Simulation summary

HSE06 on r2SCAN geometries gives an O atom (neighbours Ga at 1.85 Å (which has 4 O), Zn at 1.97 Å (4 O), Ga at 2.09 Å (5 O), Zn at 2.11 Å (6 O); 2.4 Å from the defect) at interstitial H (charge 0; as H on metal; nearest metals Zn at 1.7 Å, Ga at 2.2 Å, Zn at 2.8 Å, Ga at 2.8 Å and Ga at 3.0 Å) in amorphous-phase InGaZnO4 (remark: a learned potential made the glass; this form is never the stable one in HSE06) an isotropic component of the ¹⁷O hyperfine tensor of -24.6 MHz, a ¹⁷O hyperfine tensor eigenvalue closest to zero of -13.7 MHz, a ¹⁷O HFC tensor principal value of intermediate magnitude of -13.9 MHz and a ¹⁷O hyperfine tensor eigenvalue of greatest magnitude of -46.3 MHz.